Computed values

Crystal; Space group; Case; Method; WF [eV]
orthorhombic NiGe; Pnma; (100) surface, 10.8 Å film; r2SCAN meta-GGA; 4.8
ZnCu₂(0 0 1) slab; Cmcm, orthorhombic; 5.5 Å thick layer; revPBE+D3(BJ); 4.4
TaTiSi₄(0 1 0) slab; Amm2, orthorhombic; 3.5 Å thick layer; DFT (PBE); 4.8
Fe₃C; -; thin (100)-oriented layer, ~8 Å thick, outermost Fe replaced by Co; revPBE; 3.7
WTaO₄(0 1 0) slab; Cmmm, orthorhombic; 3.6 Å thick layer; DFT-LDA; 5.4
L12 Pt₃Zn(1 1 1) slab; -; 4.5 Å thick layer; DFT (PBE); 5.3
PtCu3; Pm-3m; (111) surface, 10.8 Å film; DFT (PBE); 5.0
Zr₂HfCN₂(10-10) slab; P-3m1, trigonal; 8.4 Å thick layer; r2SCAN meta-GGA; 3.6
Fe2CoNi; P4/mmm; (110) surface, 6.1 Å film; DFT-LDA; 5.2
SnFe₃(1 1 0) slab; Fm-3m, cubic; 8.4 Å thick layer; r2SCAN meta-GGA; 4.6
TiGa3; -; (100) film, about 8 Å thick; r2SCAN meta-GGA; 4.5
ordered Ta₀.₂₅Nb₀.₇₅Ru; -; thin (010)-oriented layer, ~12 Å thick, indexed on the ordered crystal's axes, outermost Nb replaced by Ti; DFT (PBEsol); 3.7